Ba2 Pd1 Se1 in R-3m was studied in SevenNet-l3i5 (machine-learned potential), where its lowest optical phonon at the zone centre (negative if imaginary) equals 62.01 cm⁻¹.

Within MACE-MPA-0 (machine-learned potential), Sr2Au2PAs in P-6m2 is found to have a lowest optical phonon at the zone centre (negative if imaginary) of 53.27 cm⁻¹.

La1 Si1 Zn1 in P63/mmc was studied in SevenNet-l3i5 (machine-learned potential), where its lowest optical phonon at the zone centre (negative if imaginary) equals 64.41 cm⁻¹.

Within MACE-MPA-0 (machine-learned potential), Mo4 Nb1 W1 in Cmm2 is found to have a lowest optical phonon at the zone centre (negative if imaginary) of 64.64 cm⁻¹.

Within DFT-PBEsol, Fe5Pt4Pd in P2/m is found to have a lowest optical phonon at the zone centre (negative if imaginary) of 59.96 cm⁻¹.

IrCo7 in R-3m was studied in DFT-PBEsol, where its lowest optical phonon at the zone centre (negative if imaginary) equals 55.09 cm⁻¹.

Ga2 Rh1 Sr6 in P-62m was studied in PET-OMAD-S (machine-learned potential), where its lowest optical phonon at the zone centre (negative if imaginary) equals -25.87 cm⁻¹.

Within DFT-r2SCAN, VMoFe2 in P4/mmm is found to have a lowest optical phonon at the zone centre (negative if imaginary) of 143.9 cm⁻¹.

Within DFT-PBEsol, B3 Hf2 in Cmcm is found to have a lowest optical phonon at the zone centre (negative if imaginary) of 125.9 cm⁻¹.

Within DFT-PBEsol, Co1 Cu1 in R-3m is found to have a lowest optical phonon at the zone centre (negative if imaginary) of 91.70 cm⁻¹.

Cu5 Ni1 Ru2 in P3m1 was studied in DFT-r2SCAN, where its lowest optical phonon at the zone centre (negative if imaginary) equals 43.04 cm⁻¹.

Within DFT-PBEsol, Ag1 Mg3 Sr4 in P4/mmm is found to have a lowest optical phonon at the zone centre (negative if imaginary) of 45.52 cm⁻¹.